ordered Al0.75Ga0.25As in P-43m by GGA-PBEsol → empirically estimated Vickers hardness 6.066 GPa, vL (polycrystal) 5.534 km s⁻¹, isotropic aggregate VS 3.135 km s⁻¹, θD from elastic constants 365.6 K
ordered Al0.75Ga0.25Sb in P-43m by LDA → empirically estimated Vickers hardness 4.956 GPa, vL (polycrystal) 4.626 km s⁻¹, isotropic aggregate VS 2.646 km s⁻¹, θD from elastic constants 287.4 K
ordered GaP0.25Sb0.75 in P-43m by r²SCAN → empirically estimated Vickers hardness 5.766 GPa, vL (polycrystal) 4.575 km s⁻¹, isotropic aggregate VS 2.687 km s⁻¹, θD from elastic constants 297.4 K
ordered Al0.75In0.25As0.25Sb0.75 in Cm by GGA-PBEsol → empirically estimated Vickers hardness 4.294 GPa, vL (polycrystal) 4.493 km s⁻¹, isotropic aggregate VS 2.491 km s⁻¹, θD from elastic constants 269.5 K